Simulation summary

* RuO adsorbed on Ru(0001) precovered with 7.9 O per nm², 1.02 nm² cell: optB88-vdW//rev-vdW-DF2 (remark: the same calculation in rev-vdW-DF2 missed its lab check on clean surfaces) ΔEf (vs. Ru(s), H2O(g), H2(g)) 2.41 eV, change in E_ads with respect to the pristine surface (positive = less strongly bound) 1.33 eV
* gaseous SeBr, name: selenium monobromide: binary-encounter-Bethe (BEB) theory on Hartree-Fock orbitals with an ωB97M-V threshold (remark: not checked against measurements) total EI cross section (10 eV) 0.119 Å², total EI cross section (12 eV) 0.628 Å², total EI cross section (15 eV) 1.95 Å², total EI cross section (20 eV) 4.08 Å², total EI cross section (30 eV) 6.46 Å², total EI cross section (50 eV) 8.00 Å²
* CaGa (Cmcm), r2SCAN-optimized geometry with lattice parameters a < c < b: PBEsol + Boltzmann transport with a constant relaxation time (remark: the same calculation in r2SCAN missed its lab check on Hall coefficients for a constant mean free path; the lattice has imaginary phonons at 295 K in one or more functionals; so anisotropic that a polycrystal's value can lie far from the mean) low-field ordinary Hall constant at 295 K for a field applied along the a direction (positive if hole-like) 4.15 ×10⁻¹⁰ m³/C, ordinary low-field Hall coefficient RH for B ∥ b at 295 K (negative for electrons) -1.37 ×10⁻¹⁰ m³/C, ordinary Hall resistivity per unit field ρH/B at 295 K for weak B along c (negative for electron-like conduction) 0.394 ×10⁻¹⁰ m³/C, orientationally averaged weak-field ordinary Hall coefficient at 295 K 1.06 ×10⁻¹⁰ m³/C
* the gas-phase ion-pair formation e⁻ + TiCl4(SMe2) → TiCl4⁻ + Me2S⁺ + e⁻: B2GP-PLYP-D3(BJ)//ωB97X-D3(BJ) (remark: not checked against measurements) thermochemical threshold at 0 K 6.48 eV
* aqueous cleavage of the Ti-N bond of Ti(OOH)(OH)2-NHTi(OH)3 (a cluster model of titanium nitride in peroxide) by HO2⁻ (keeping its O-O bond), 3 additional explicit water molecules, 1 M etchant, pathway in which the metal first binds the incoming group: r²SCAN-D4/SMD//B3LYP-D4 (remark: this method missed its lab check; the change with temperature is unreliable; the metal has fewer neighbors than in many solids, so may react far more easily than its film; the metal may hold too few waters; ωB97M-V's barriers on metals are below measured ones; forms with a further bridge, which can be much lower, were left out) common logarithm of the transition-state theory (TST) rate per bond per second in 1 molar etchant at 80 °C 9.2
* CHC(O)CHCO* fragmentation step giving OCCHCO* + CH* on an Co(0001) slab: harmonic transition-state theory on r²SCAN+rVV10//rev-vdW-DF2 (remark: the same calculation in rev-vdW-DF2 missed its lab check on barriers) log10 of the rate constant of the forward reaction in s⁻¹ at 200 °C 9.7, log10 of the rate constant of the forward reaction in s⁻¹ at 300 °C 10.4, log10 of the rate constant of the forward reaction in s⁻¹ at 400 °C 10.8, common logarithm of the rate constant of the back reaction in s⁻¹ per site, at 300 °C and unit coverages 9.1
* gaseous GeH2Me2, name: dimethylgermane: CCSD(T)//ωB97X-D3(BJ) (remark: not checked against measurements) first vertical ionization energy 10.80 eV, ionization energy (adiabatic) 9.72 eV
* monoclinic HfO2 (P21/c), interstitial H next to interstitial H, charge +1, spin 1/2, about C1 symmetry, nucleus: Hf with 7 O at 2.05 to 2.24 Å, 3.33 Å from the atom with the most spin: PBEsol on HSE06 geometries (remark: hardly checked against measurements for such a metal; this charge is never the stable one; the orbital term is left out, and may be large; the isotropic part lacks core polarization) isotropic hyperfine coupling constant of ¹⁷⁷Hf 14.7 MHz, dipolar ¹⁷⁷Hf hyperfine coupling constant T (A∥ = a_iso + 2T) -1.03 MHz
* first intermediate in Si–Ge bond rupture by aqueous OH⁻ attack on a Si(GeH3)2(OH)–GeH3 cluster representing SiGe, 3 further explicit waters, etchant at 1 mol/L, associative path; at this point: adduct: ωB97M-V/SMD//B3LYP-D4 Si-Ge WBO (bond to leaving group) 0.67, IAO partial charge of the central Si 0.92 e, IAO partial charge of the leaving germanium atom -0.04 e
* the gas-phase dissociation ZrPhCl3⁻ → ZrCl3 + Ph⁻: ωB97M-V//ωB97X-D3(BJ) (remark: not checked against measurements) 0 K dissociation energy 3.77 eV
* Mg-Zr codoped zincblende GaN with 8.33% and 8.33% of the cations replaced, respectively, fully relaxed, single Ga40Mg4Zr4N48 SQS: r²SCAN+rVV10 CN_eff(Ga) 4.0, mean bond length at Ga sites 1.951 Å, CN_eff(Zr) 4.0, mean bond length at Zr sites 2.055 Å, CN_eff(Mg) 4.0, mean bond length at Mg sites 2.051 Å
* TiN (100), bare, reaction TiCl4 → TiCl3* + Cl* at a full inhibitor layer of bis(dimethylamino)dimethylsilane (bound by SiMe2(NMe2)2 → SiC4H12N* + C2H6N*; 1.1 per nm²), 1.78 nm² slab cell, gas phase at 10 Pa: transition-state theory on rev-vdW-DF2//r²SCAN+rVV10 (remark: not checked against measurements; with estimated vibrations) Arrhenius activation energy referenced to the adsorbed state at 250 °C 0.33 eV, log10 of the rate constant from the adsorbed state in s⁻¹ at 250 °C 9.9, log10(k_rev/s⁻¹) at 250 °C 8.2, log10 of the forward turnover frequency in s⁻¹ at 250 °C, neglecting the reverse reaction 4.2